DFT results

Crystal & Symmetry & Functional & Average volume per atom [Å³/atom] \\
\hline
ZrSc$_{2}$PbO$_{6}$ & I-42m, #121 & MACE-MPA-0 (machine-learned potential) & 13 \\